When a Σ3(112) grain boundary in Mo with S for its tight atom is calculated with r2SCAN (our DFT code, on a learned potential's structure), the grain boundary specific resistivity is 1.434 fΩ m².
When the Al_Ge substitutional defect with 1 Ti, 1 Ge and 3 Si nearest neighbors at site 4 in plane 3 of Si$_{0.5}$Ge$_{0.5}$/a-Ti$_{0.33}$(Si,Ge)0.67 interface sample 4 is calculated with r²SCAN, the excess volume introduced by the dopant is 1.37 Å³, the energy remaining after the dopant is removed is 0.00049 eV and the unsigned residual change in volume following dopant removal is 0.13 Å³.
When As migration along the O-Si⁴⁺-O path at the Si(111)/SiO$_{2}$ interface (model D, around site 18, Si-O-Si angles 138° and 131°) is calculated with PET-MAD (a learned potential), the formation energy (reference: atom in c-Si) is 4.03 eV and the hop reaction energy (E$_{FS}$ − E$_{IS}$) is 1.28 eV.
We ran CCSD(T) (PySCF, jul-cc-pV(D+d)Z) on the insertion of CF(OH) into H3Si-SiH3 and found that its barrier to insertion is 80.99 kJ mol⁻¹, its net energy change from reactants to products is -162.62 kJ mol⁻¹ and its singlet–triplet separation of the inserting reagent is 228.83 kJ mol⁻¹.
When a Σ13(320) molybdenum grain boundary is calculated with LDA (CP2K, on a learned potential's structure), the grain boundary specific resistivity is 0.714 fΩ m².
When a Σ11(113) grain boundary in Cu with C in hole 1 and C in hole 2, in a 3-fold cell is calculated with PET-MAD (a learned potential), the segregation energy normalised per defect is -0.15 eV, the specific grain-boundary energy is 0.192 J/m2 and the excess volume is 0.402 Å.
We ran PET-MAD (a learned potential) on P hopping along Si³⁺-O-Ge(for Si³⁺) at a Si(001)/SiO2 interface, model B (across 6: Si-O-Si 137°) and found that its hop reaction energy (E$_{FS}$ − E$_{IS}$) is -0.145 eV and its migration barrier is 0.341 eV.
When C migration along Si³⁺–O–Ge (Ge substituting for Si⁴⁺) at the Si(110)/SiO$_{2}$ interface under +3.2% strain (model C, across bridge 13, Si–O–Si angle 136°) is calculated with HSE06 (VASP, on relaxed structures), the formation energy (reference: atom in c-Si) is 3.48 eV and the hop reaction energy (E$_{FS}$ − E$_{IS}$) is -1.08 eV.
When a vacancy-containing (10$\bar{1}$1) GB in Ru (tight site vacant) is calculated with LDA (Quantum ESPRESSO, on a learned potential's structure), the segregation energy normalised per defect is -1.71 eV and the specific grain-boundary energy is 2.42 J/m2.
When a Σ5(210) grain boundary in Cu with S in hole 1 is calculated with r²SCAN, the segregation energy normalised per defect is -1.25 eV, the specific grain-boundary energy is -0.39 J/m2, the excess volume is 1.35 Å and the grain boundary specific resistivity is 0.8471 fΩ m².
When oxygen on a monolayer of Pd on Ir(111) is calculated with PET-MAD (a learned potential), the O adsorption energy at 1/4 ML coverage is -2.02 eV, the oxygen adsorption energy for the coverage step from 1/4 to 1/2 ML is -1.21 eV, the differential adsorption energy of oxygen on going from 1/2 to 1 monolayer is 0.138 eV and the ν$_{⊥}$(O) at 1/4 ML is 475 1/cm.
We ran the mean of r2SCAN and BEEF-vdW on atomic oxygen on the Nb(110) surface and found that its O adsorption energy at 1/4 ML coverage is -4.78 eV, its oxygen adsorption energy for the coverage step from 1/4 to 1/2 ML is -4.58 eV, its differential adsorption energy of oxygen on going from 1/2 to 1 monolayer is -3.86 eV, its adsorbate-induced work function change at 1/4 ML is -0.08 eV, its ν$_{⊥}$(O) at 1/4 ML is 465 1/cm and its energy cost of switching the first and second atomic layers with O on the surface is 0.00 eV/atom.
When S migrating along Ge-Si¹⁺-O (Ge substituting for Si⁰) at the Si(110)/SiO$_{2}$ interface (model C, entry 45, Si-Si bond length 2.39 Å, Si-O-Si bond angle 141°) is calculated with HSE06, the formation energy (reference: atom in c-Si) is -0.583 eV, the hop reaction energy (E$_{FS}$ − E$_{IS}$) is 1.34 eV and the migration barrier is 1.72 eV.
When the +2%-strained Ni(1 ML)/Co(0001) surface with adsorbed oxygen is calculated with PET-MAD (a learned potential), the O adsorption energy at 1/4 ML coverage is -3.55 eV, the oxygen adsorption energy for the coverage step from 1/4 to 1/2 ML is -2.63 eV, the differential adsorption energy of oxygen on going from 1/2 to 1 monolayer is -0.907 eV and the ν$_{⊥}$(O) at 1/4 ML is 536 1/cm.
When atomic oxygen on the Rh(111) surface is calculated with r2SCAN (our DFT code), the O adsorption energy at 1/4 ML coverage is -1.96 eV, the oxygen adsorption energy for the coverage step from 1/4 to 1/2 ML is -1.56 eV, the differential adsorption energy of oxygen on going from 1/2 to 1 monolayer is -0.744 eV, the adsorbate-induced work function change at 1/4 ML is 0.70 eV and the ν$_{⊥}$(O) at 1/4 ML is 483 1/cm.
When a Σ11(332) GB in copper is calculated with r2SCAN (our DFT code, on a learned potential's structure), the grain boundary specific resistivity is 0.1801 fΩ m².
When As for Ge in the film (site 7, with 8 Ti and 1 Si as neighbours) at a contact of amorphous Ti0.62(Si,Ge)0.38 on Si0.5Ge0.5, sample 1 is calculated with r²SCAN, the excess volume introduced by the dopant is -0.729 Å³, the energy remaining after the dopant is removed is 0.00060 eV and the unsigned residual change in volume following dopant removal is 0.051 Å³.
We ran r2SCAN (our DFT code, four layers) on atomic oxygen on a Pt monolayer on Cu/Pt(111) at a strain of -0.5% and found that its O adsorption energy at 1/4 ML coverage is -0.871 eV and its oxygen adsorption energy for the coverage step from 1/4 to 1/2 ML is -0.295 eV.
When the O adlayer formed by exposing a monolayer of Pt on Ir(111) to 30 langmuir of O$_{2}$ at 400 K is calculated with kinetic Monte Carlo on BEEF-vdW (Quantum ESPRESSO), the oxygen surface coverage is 0.00 ML.
We ran PET-MAD (a learned potential) on the -4.9%-strained Ni(1 ML)/Fe(110) surface with adsorbed oxygen and found that its O adsorption energy at 1/4 ML coverage is -3.36 eV, its oxygen adsorption energy for the coverage step from 1/4 to 1/2 ML is -1.42 eV, its differential adsorption energy of oxygen on going from 1/2 to 1 monolayer is 0.152 eV and its ν$_{⊥}$(O) at 1/4 ML is 551 1/cm.
When oxygen on a monolayer of Pd on Pt(111) is calculated with PET-MAD (a learned potential), the O adsorption energy at 1/4 ML coverage is -2.36 eV, the oxygen adsorption energy for the coverage step from 1/4 to 1/2 ML is -1.67 eV, the differential adsorption energy of oxygen on going from 1/2 to 1 monolayer is -0.3 eV and the ν$_{⊥}$(O) at 1/4 ML is 474 1/cm.
When chemisorbed oxygen on Hf(0001) with +1.5% lattice strain is calculated with the mean of r2SCAN and BEEF-vdW, the O adsorption energy at 1/4 ML coverage is -6.28 eV, the ν$_{⊥}$(O) at 1/4 ML is 426 1/cm and the energy cost of switching the first and second atomic layers with O on the surface is 0.00 eV/atom.
We ran the mean of r2SCAN and BEEF-vdW on O2 on a monolayer of Ru on Pt(111), with oxygen at 1/4 ML (remark: may be unconverged) and found that its work function prior to adsorption of O$_{2}$ is 5.41 eV.
We ran r2SCAN (CP2K, on a learned potential's structure) on Si hopping along Si³⁺-Si³⁺-O at a Si(110)/SiO2 interface, model H (entry 10: Si-Si 2.32 Å, Si-O-Si 122°) at +4.0% strain and found that its formation energy (reference: atom in c-Si) is 3.28 eV and its hop reaction energy (E$_{FS}$ − E$_{IS}$) is -0.136 eV.